First-principles data

formula & space group & method & remark & magnetic moment per atom [μB per atom] \\
\hline
monoclinic Ba3Hf2TaNbO12 & Cm, No. 8 & HSE & - & 0.00 \\
monoclinic ordered Sr0.5Ca0.5NiBN & P2_1/m, No. 11 & r2SCAN+rVV10 & - & 0.00 \\
triclinic GdHf3Ti8O23F & P1, No. 1 & r2SCANh & the magnetic order is undecided & 0.19 \\
rhombohedral lanthanum oxide (La2O3) & R-3c, No. 167 & r2SCAN+rVV10 & - & 0.00 \\
tetragonal Co2Zn2N & P4/mmm, No. 123 & GGA-PBEsol & the magnetic order is undecided & 0.00 \\
BiIn2O2F5 & Cmc21 & r2SCAN+rVV10 & - & 0.00 \\
cubic LuNi3 & Pm-3m, No. 221 & r²SCAN & - & 0.15 \\
tetragonal ordered Hg0.45Cd0.25Zn0.3Te0.2S0.8 & P-4, No. 81 & r2SCAN+rVV10 & - & 0.00 \\